First-principles data

orthorhombic yttrium trifluoride, Ni_{Y} center by DD-RSH-CAM (remark: this charge state isn't settled) => d_min(Ni–F), q = -1 1.96 Å, Ni dopant offset from the lattice site at q = -1 0.51 Å, d_min(Ni–F), q = -2 2.07 Å, Ni dopant offset from the lattice site at q = -2 0.78 Å, d_min(Ni–F), q = -3 1.91 Å, Ni dopant offset from the lattice site at q = -3 1.41 Å